DFT results

Compound & Space group & Case & Theory & Result & lab value \\
\hline
Cs2Tl7F9 & R3 & - & r2SCAN & mass per unit volume 7.25 g/cc; ΔE vs. competing phases 41 meV/atom; atomisation energy per atom 3.39 eV/atom & - \\
EuCu4Al8 & I4/mmm & - & r2SCAN & mass per unit volume 5.23 g/cc; ΔE vs. competing phases -23 meV/atom; atomisation energy per atom 3.90 eV/atom; DOS(EF) 0.22 per eV per atom & - \\
V2Pt3 & Cmmm & - & r2SCAN+D4 & mass per unit volume 15.84 g/cc; ΔE vs. competing phases 28 meV/atom; DOS(EF) 0.67 per eV per atom & - \\
ScNi2Al5 & I4/mmm & - & r2SCAN & mass per unit volume 4.25 g/cc; ΔE vs. competing phases 33 meV/atom; atomisation energy per atom 4.48 eV/atom; DOS(EF) 0.37 per eV per atom & - \\
Ba2Ni3 & P-3m1 & - & r2SCAN & mass per unit volume 5.38 g/cc; atomisation energy per atom 3.62 eV/atom; DOS(EF) 0.74 per eV per atom & - \\
Co3Mn3W2O12 & P1 & - & r2SCAN+U & mass per unit volume 6.74 g/cc; ΔE vs. competing phases 35 meV/atom & - \\
Mn2GeO4 & Fddd & - & r2SCAN+U & mass per unit volume 4.88 g/cc; ΔE vs. competing phases 25 meV/atom & Mn2GeO4 (δ, Sr2PbO4 type, Pbam): density = 5.68 g/cm³ (X-ray density) \\
RbYbBr3 & Pnma & - & r2SCAN+rVV10 & mass per unit volume 4.87 g/cc; ΔE vs. competing phases 9 meV/atom; atomisation energy per atom 3.64 eV/atom & - \\
La2MgSb2 & P4/mbm & - & r2SCAN & mass per unit volume 5.92 g/cc; ΔE vs. competing phases 124 meV/atom; atomisation energy per atom 4.04 eV/atom; DOS(EF) 0.14 per eV per atom & - \\
Heusler Ni2HfGa & - & - & PBE & mass per unit volume 10.76 g/cc; ΔE vs. competing phases 14 meV/atom; atomisation energy per atom 5.18 eV/atom; DOS(EF) 0.73 per eV per atom & - \\
Ca3CoTc4O12 & Pm & - & r2SCAN+U & mass per unit volume 5.61 g/cc; ΔE vs. competing phases 26 meV/atom & - \\
NaSnN & P63mc & - & optB86b-vdW & mass per unit volume 4.86 g/cc; ΔE vs. competing phases 16 meV/atom & - \\
K3MoN3 & C2/m & - & PBE & mass per unit volume 2.92 g/cc; ΔE vs. competing phases 39 meV/atom; atomisation energy per atom 3.88 eV/atom & - \\
Tc2Al & I4/mmm & - & r2SCAN & mass per unit volume 8.87 g/cc; ΔE vs. competing phases -112 meV/atom; atomisation energy per atom 5.83 eV/atom; DOS(EF) 0.57 per eV per atom & density = 8.895 g/cm³ (X-ray) \\
PdBrF & P3m1 & - & r2SCAN+rVV10 & mass per unit volume 5.71 g/cc; ΔE vs. competing phases 30 meV/atom; atomisation energy per atom 3.16 eV/atom & - \\
Zr6Co2Cu & I4/mcm & - & r2SCAN & mass per unit volume 7.28 g/cc; ΔE vs. competing phases 45 meV/atom; atomisation energy per atom 5.42 eV/atom; DOS(EF) 0.82 per eV per atom & - \\
Be2NbN3 & P-3m1 & - & r2SCAN & mass per unit volume 4.59 g/cc; ΔE vs. competing phases 183 meV/atom; atomisation energy per atom 5.70 eV/atom & - \\
CsNaSe & P4/nmm & - & r2SCAN & mass per unit volume 3.85 g/cc; ΔE vs. competing phases -46 meV/atom; atomisation energy per atom 2.75 eV/atom & - \\
GdCu2BSe4 & P3121 & - & r2SCAN+rVV10 & mass per unit volume 6.43 g/cc; ΔE vs. competing phases 77 meV/atom; atomisation energy per atom 4.45 eV/atom & - \\
YRuO3 & Pnma & - & r2SCAN+rVV10 & mass per unit volume 6.98 g/cc; ΔE vs. competing phases 63 meV/atom; atomisation energy per atom 6.41 eV/atom & - \\
Sm2NbN3 & P-3m1 & - & PBE & mass per unit volume 8.64 g/cc; ΔE vs. competing phases 74 meV/atom; DOS(EF) 0.32 per eV per atom & - \\
MgMn2Cr2Se6 & R-3 & - & r2SCAN & mass per unit volume 5.27 g/cc; ΔE vs. competing phases 78 meV/atom; atomisation energy per atom 3.69 eV/atom & - \\
ErPtZn & Pnma & - & r2SCAN & mass per unit volume 12.56 g/cc; ΔE vs. competing phases -77 meV/atom; DOS(EF) 0.42 per eV per atom & - \\
K2VF5·H2O & C2/c & - & r2SCAN+U & mass per unit volume 2.70 g/cc; ΔE vs. competing phases -10 meV/atom & - \\
BiBr3 & P21/c & - & r2SCAN+D4 & mass per unit volume 5.70 g/cc; ΔE vs. competing phases 25 meV/atom & density = 5.72 g/cm³ (298 K) \\
NpIrPtGaSi & Cmme & - & r2SCAN & mass per unit volume 13.40 g/cc; atomisation energy per atom 5.84 eV/atom; DOS(EF) 0.505 per eV per atom & - \\
Cs3ZnCl5 & I4/mcm & - & r2SCAN+rVV10 & mass per unit volume 3.58 g/cc; ΔE vs. competing phases -2 meV/atom; atomisation energy per atom 3.29 eV/atom & - \\
MnGeTe3 & Cc & - & r2SCAN+rVV10 & mass per unit volume 5.34 g/cc; ΔE vs. competing phases 89 meV/atom; atomisation energy per atom 3.19 eV/atom & - \\
Re6MnFe & Cmcm & - & PBEsol & mass per unit volume 18.76 g/cc; DOS(EF) 0.89 per eV per atom & - \\
Ba2PdO2Br2 & I4/mmm & - & PBE & mass per unit volume 5.70 g/cc; ΔE vs. competing phases 52 meV/atom; atomisation energy per atom 4.20 eV/atom; DOS(EF) 0.52 per eV per atom & - \\
H8P2O9 & P1 & NSP calculation & r2SCAN+rVV10 & mass per unit volume 1.84 g/cc; atomisation energy per atom 4.23 eV/atom & H3PO4(H2O)0.5 (alloy, P21/c): density = 1.98 g/cm³ (single crystal, X-ray density) \\
2H-AgFeO2 & P63/mmc & - & r2SCAN & mass per unit volume 6.57 g/cc; ΔE vs. competing phases -6 meV/atom; atomisation energy per atom 4.42 eV/atom & AgFeO2 (delafossite, R-3m): density = 6.39 g/cm³ (single crystal, Berman balance in toluene) \\